Formula & Space group & Case & experiment & Functional & Computed E_gap [eV] \\
\hline
L12 SnPd3 & - & - & - & DFT-LDA & 0.0 \\
Sn2OH2 & C2/m & under biaxial strain of +1.5% in the (010) plane & - & PBE+D2 & 0.4 \\
body-centered cubic Ag & - & - & Ag (phase not stated): band gap 0 eV (a metal, no gap) & WC & 0.0 \\
InB7N8 & Cmm2 & at 2 GPa & - & DFT-LDA & 2.4 \\
ZnO & - & sheet & - & RPBE & 1.2 \\
spinel In2MgSe4 & - & - & - & PBE0@PBE & 2.4 \\
wurtzite AlN & P63mc & - & band gap 6.1 eV & mBJ & 5.2 \\
ScInZn4O7 & P63/mmc & in the unit cell of Zn4InGaO7 & - & HSE06 hybrid DFT & 3.0 \\